Calculated properties

Q: What does r2SCAN+rVV10 give for GaN (wurtzite), Nd content 4.17% of cation sites (stress-free, one Ga46Nd2N48 SQS, homogeneous ferroelectric reversal along the path through the layered-hexagonal nonpolar reference) (remark: 4f levels left out)?
A: The volume per cation site (at the transition state) is 22.85 Å³, the c/a ratio (at the transition state) is 1.420 and the calculated band gap (at the transition state) is 1.76 eV.

Q: What does r²SCAN give for polar orthorhombic (Pca21) Hf0.5Zr0.5O2 with Ge on 6.25% of the cation sites ((001) film at -1% biaxial strain, one quasi-random Hf15Zr15Ge2O64 cell, single domain, axis 1 the long one and 3 along the polarization as counted from fluorite) (remark: not checked against measurements)?
A: The piezoelectric constant e33 is -1.40 C/m², the piezoelectric constant e31 is -2.29 C/m², the piezoelectric constant e32 is -1.85 C/m², the piezoelectric constant e15 is -0.39 C/m² and the piezoelectric constant e24 is 0.81 C/m².

Q: What does rev-vdW-DF2 give for the band of the O-H stretch of OH bonded to Hf (the lower in wavenumber of 2 such; one mode per cell) at the reacting site after the step Hf-O-H* + SiH3(NiPr2) → Hf-O-SiH3* + HNiPr2 (earlier: HfCl4 binds at O-H and loses Cl as HCl, then H2O replaces the grafted group's Cl with OH, releasing HCl (three times)) on α-cristobalite SiO2(101) slab bearing 4.9 single silanols (≡Si-OH) per square nanometer of surface (in-plane cell area of 1.6 nm²) (remark: not checked against measurements; the product may have lower forms)?
A: The infrared intensity (per cell, field normal to the surface) is 15 km/mol.

Q: What does r²SCAN give for an O atom (bonded to 2 Ga and 2 Zn; to 1 Ga and 3 Zn without the defect; 3.64 Å from the defect) at interstitial H (charge -1; as a hydroxyl; nearest metals Zn at 2.4 Å, Ga at 2.5 Å, Ga at 2.5 Å, In at 2.7 Å and Zn at 3.2 Å) in amorphous InGaZnO4 (remark: such values missed their lab check; a learned potential made the glass; metals trap two of the electrons, and in HSE06 such forms are almost never as stable as charge +1; includes a lasting rearrangement of the glass; the sign means little, as η is near 1)?
A: The quadrupole coupling C_Q of ¹⁷O is 3.29 MHz and the field-gradient asymmetry η is 0.93.

Q: What does r²SCAN give for an O atom (bonded to 1 In and 3 Zn at 1.95 to 2.17 Å) in a-InZnO (In:Zn = 1:1) (defect-free quenched configuration #3) (remark: such values missed their lab check; a learned potential made the glass)?
A: The quadrupole coupling C_Q of ¹⁷O is -3.04 MHz and the field-gradient asymmetry η is 0.77.

Task: estimate the r2SCAN+rVV10 result for diethyl sulfide adsorbed on bare Mo(110) (1.12 nm² cell).
Answer: shortest distance from the molecule's S to the surface's Mo 2.43 Å and net Bader charge of the adsorbed molecule -0.20 e

Q: What does rev-vdW-DF2 give for PH3 on the (0001) surface of ruthenium (remark: some starts fell apart, so it may be short-lived)?
A: The zero-point energy change on adsorption is 0.09 eV, the net Bader charge on the adsorbate is 0.15 e, the work function change on adsorption (one adsorbate per 1.02 nm²) is -0.61 eV and the highest harmonic wavenumber of the adsorbate is 2320 cm-1.

Q: What does r2SCAN ΔSCF on HSE06 geometries give for an N atom (bonded to 4 Si at 1.74 to 2.02 Å; 2.4 Å from the defect's centre; 6.1 Å into the amorphous Si3N4 from the interface) at an N vacancy (charge -3; 4.6 Å into the amorphous Si3N4 from the interface) in a stack of SiO2 on Si3N4 (remark: atoms' shifts narrowly missed their lab check; one small model of the interface; atoms move off their sites)?
A: The core-level N 1s binding-energy shift (relative to the mean line inside the amorphous Si3N4 without the defect) is -1.85 eV.

Task: estimate the B2GP-PLYP-D3(BJ)//ωB97X-D3(BJ) result for the gas-phase dissociative electron attachment e⁻ + BH3(NCMe) → BH2(NCMe) + H⁻ (NCMe: acetonitrile) (remark: not checked against measurements).
Answer: thermochemical threshold energy at 0 K 2.66 eV

Task: estimate the LAK on r2SCAN geometries result for an O atom (of a hydroxyl; neighbours Ga at 1.96 Å (which has 4 O), Ga at 2.15 Å (6 O), Ga at 2.25 Å (5 O); H at 0.979 Å; 0.98 Å from the defect) at interstitial H (charge +1; as a hydroxyl; nearest metals Ga at 2.5 Å, Ga at 2.7 Å, Ga at 2.8 Å, Ga at 2.8 Å and Ga at 2.8 Å) in amorphous Ga2O3 (remark: such values missed their lab check; a learned potential made the glass).
Answer: quadrupole coupling C_Q of ¹⁷O -5.53 MHz and field-gradient asymmetry η 0.41

Q: What does HSE06 give for Se_Ge substitutional impurity in free-standing monolayer GeSe with a puckered honeycomb lattice?
A: The highest stable charge is 0.00 e and the lowest stable charge is -2 e.

Q: What does RPBE//r2SCAN+rVV10 give for the reaction SiHCl3(g) → SiHCl2* + Cl* (dissociative adsorption) at two bonded surface atoms (bare Ge and bare Ge) on otherwise H-covered Ge(110) (1.36 nm² cell) (remark: r2SCAN+rVV10 missed its lab check on barriers)?
A: The activation barrier (from the adsorbed state) is 0.70 eV, the transition-state energy (relative to the separated reactants) is 0.94 eV, the reverse barrier is 1.32 eV and the overall barrier (largest rise from any state to a later one) is 0.94 eV.

Q: What does B3LYP-D4/C-PCM with no outer waters give for [Ir(NH3)5(H2O)]³⁺ dissolved in water (octahedrally coordinated, singlet spin state)?
A: The highest harmonic wavenumber is 3780 cm-1.

Task: estimate the HSE06 result for an O atom (bonded to 2 Zr at 2.01 to 2.20 Å and 1 Hf at 2.11 Å; 3.0 Å from the defect's centre; 1.8 Å into the orthorhombic Hf0.5Zr0.5O2 from the interface) at an O vacancy (charge -1; spin moment 1 μB; 0.3 Å into the orthorhombic Hf0.5Zr0.5O2 from the interface) in a stack of orthorhombic Hf0.5Zr0.5O2(100)/amorphous SiO2 stack (remark: one small model of the interface; the alloy is an ordered stand-in).
Answer: intrinsic-atomic-orbital (IAO) charge of O (ground state) -0.78 e

Q: What does transition-state theory on HSE06-D3(BJ)//r2SCAN+rVV10 give for the reaction O-H* + WF6 → O-WF5* + HF on amorphous HfO2 with 6.7 OH/nm² (1.19 nm² surface unit cell, gas-phase pressure of 10 Pa) (remark: r2SCAN+rVV10 missed its lab check on sticking probabilities; a higher saddle may lie on the way; a lower path may exist; one patch of a glass that a learned potential made)?
A: The log10 of the reverse rate constant in s⁻¹ (250 °C) is 6.5 and the log10 of the reaction probability per collision (250 °C) is 0.0.

Task: estimate the PBE0-D3(BJ)//ωB97X-D3(BJ) result for the gas-phase dissociative ionization e⁻ + SiH3(tBu) → SiH2(tBu)⁺ + H + 2 e⁻ (remark: not checked against measurements).
Answer: thermochemical threshold energy at 0 K 10.60 eV

Task: estimate the RPBE ΔSCF on r2SCAN+rVV10 geometries result for a P atom (bonded to 3 Cl, and to Cu of the surface) of intact adsorbed PCl3 on bare Cu(111) (coverage 1.14 per nm²) (remark: its lab check passed, but had no case like this; at best metastable, as a reacted form is lower).
Answer: core-level P 2p3/2 binding energy (from the Fermi level, calibrated to one measured line) 132.22 eV

Q: What does LDA give for polar o-Hf0.5Zr0.5O2 with 12.5% of the cations replaced by Gd and 3.12% of the O sites left vacant as compensation (film orientation (111), biaxial strain 0%, alloy model: one Hf14Zr14Gd4O62 SQS, domain state: single, tensor axes: 1 = long axis, 3 = P direction from the fluorite reference) (remark: not checked against measurements)?
A: The piezoelectric constant e33 is -0.83 C/m², the piezoelectric constant e31 is 0.20 C/m², the piezoelectric constant e32 is -1.01 C/m², the piezoelectric constant e15 is 0.27 C/m² and the piezoelectric constant e24 is 0.89 C/m².

Task: estimate the ωB97M-V//ωB97X-D3(BJ) result for gaseous MoF2Cl3 (name: trichlorodifluoromolybdenum) (remark: not checked against measurements).
Answer: adiabatic ionization energy 9.57 eV, vertical electron affinity 3.66 eV, adiabatic electron affinity 4.13 eV and anion vertical detachment energy 4.47 eV

Task: estimate the CCSD(T)//ωB97X-D3(BJ) result for the gas-phase reaction of MoI4 with NH3 giving the oxidative-addition product MoH(NH2)I4 (remark: the same calculation in ωB97M-V missed its lab check on activation energies; its basis overbinds saddles with such heavy atoms, so the barrier is probably too low).
Answer: activation enthalpy at 298 K (from separated reactants, singlet path) 135.0 kJ/mol

Task: estimate the r2SCAN ΔSCF on r2SCAN+rVV10 geometries result for a C atom (bonded to H and 2 C; C-C 1.39 Å) of intact adsorbed pyridine on AlN(10-10) (clean surface) (surface coverage 1.08 nm⁻²) (remark: not checked against measurements).
Answer: initial-state part of the C 1s shift (relative to C bonded to H and 2 C in gaseous pyridine, 1.39 and 1.39 Å from its heavy neighbours) 1.64 eV

Q: What does rev-vdW-DF2 give for the reaction Rh(CH3NC(CH3)NCH2)* → Rh* + CH3NC(CH3)NCH2* on Al/Rh-terminated RhAl(110) (remark: this method puts whole depositions too far uphill)?
A: The reaction energy (each species adsorbed separately) is 0.01 eV.

Q: What does rev-vdW-DF2 give for one N atom filling a single W vacancy 3.1 Å beneath the Si-terminated (112) facet of tetragonal-phase WSi2 (N does not stay on-site when relaxed) (remark: metastable, as a structure with a displaced host atom lies lower)?
A: The height of N above the clean surface's top atoms is -2.08 Å, the displacement of N from the lattice site is 1.46 Å, the distance from N to the nearest Si is 1.77 Å, the Bader charge of N is -2.34 e and the largest displacement of a host atom is 0.53 Å.

Task: estimate the r2SCAN ΔSCF on r2SCAN+rVV10 geometries result for an N atom (in C2H8N, which has no bond to the surface; bonded to 2 H and 2 C; donating 2 H bonds to O) of reacted HNMe2 (turned into C2H8N (with H from the slab, with no bond to the surface)) on TiN(111), with a full layer of O in the places of the next N, and H on one O in three (coverage 1.08 per nm²) (remark: its lab check passed, but had no case like this; an idealized termination; other products may be lower).
Answer: initial-state part of the N 1s shift (relative to the substrate's own line) 2.96 eV

Q: What does r2SCAN+rVV10 give for the band of the Al-F stretch of F bonded to Al (the lower in wavenumber of 2 such; 2 modes per cell) on amorphous Al2O3 with 7.2 F atoms/nm² (in-plane cell area of 1.1 nm²) (remark: such values missed their lab check in r2SCAN+rVV10; one small patch, and a learned potential made the glass)?
A: The harmonic wavenumber (intensity-weighted mean) is 854 cm-1.

Q: What does a collision-limit estimate on PBE0-D3(BJ) give for the gas-phase reaction GaMe3(SMe2) → GaMe3 + Me2S (remark: not checked against measurements)?
A: The log10 of an upper bound on the high-pressure rate constant in s⁻¹ (200 °C) is 11.4, the log10 of an upper bound on the high-pressure rate constant in s⁻¹ (300 °C) is 12.4 and the log10 of an upper bound on the high-pressure rate constant in s⁻¹ (400 °C) is 13.1.

Q: What does RPBE//rev-vdW-DF2 give for the dissociation of adsorbed TaCl into adsorbed Ta and Cl on Al-terminated Al3Ta(110) (remark: this method puts whole depositions too far uphill)?
A: The reaction energy (each species adsorbed separately) is 0.90 eV.

Task: estimate the a collision-limit estimate on PBE0-D3(BJ) result for the gas-phase reaction [Cu(OMe)]2 → 2 Cu(OMe) (remark: not checked against measurements).
Answer: log10 of an upper bound on the high-pressure rate constant in s⁻¹ (200 °C) -3.8, log10 of an upper bound on the high-pressure rate constant in s⁻¹ (300 °C) 0.0 and log10 of an upper bound on the high-pressure rate constant in s⁻¹ (400 °C) 2.6

Q: What does LC-ωPBE-D3(BJ)/SMD//B3LYP-D4 give for the aqueous cleavage of the Si-O bond of Si(C3H7)(OH)2-OSiH3 (a cluster model of a low-k film or a silane's monolayer) by HF with H3O⁺ (3 extra explicit H2O, [preassociated etchant] = 1 M, associative mechanism) (remark: this method missed its lab check)?
A: The Gibbs energy barrier at 25 °C (largest rise from the reactants or any minimum reached first) is 72.3 kJ/mol and the log10 of the Eyring rate per bond in s⁻¹ (25 °C, 1 mol/L of preassociated etchant) is 0.1.

Task: estimate the HSE06 on r2SCAN+rVV10 geometries result for monoclinic Hf0.5Zr0.5O2 of space group P21/c doped with V at a 6.25% cation-site fraction and N at a 3.12% anion-site fraction (stress-free, Hf15Zr15V2O62N2 SQS supercell, one configuration) (remark: not checked against measurements).
Answer: energy relative to the polar Pca21 phase -68.0 meV per formula unit

Task: estimate the optB88-vdW//rev-vdW-DF2 result for the net ALD reaction MoO2Cl2(g) + 10 SiH3Cl(g) → MoSi2(s) + 15 H2(g) + 2 SiO(g) + 6 SiCl2(g) (remark: this method missed its lab check, putting depositions too far uphill).
Answer: electronic reaction energy 8.28 eV, reaction free energy with each gas at 1 bar (200 °C) 0.51 eV, reaction free energy with each gas at 1 bar (300 °C) -0.93 eV and reaction free energy with each gas at 1 bar (400 °C) -2.39 eV

Q: What does r2SCAN+rVV10 give for Mo_4 on single-layer MoSe2 (minimum-energy configuration found, non-reacted with the surface) (remark: this method missed its lab check; rests on an intact structure that is metastable against reacting with the surface)?
A: The binding energy per atom against isolated adatoms (positive if bound) is 1.76 eV, the energy to detach one atom as an isolated adatom is 2.95 eV, the energy per atom relative to the bulk metal is 3.26 eV, the binding energy per atom against free atoms (positive if bound) is 2.73 eV and the energy to split into adsorbed clusters of 2 and 2 atoms is 3.08 eV.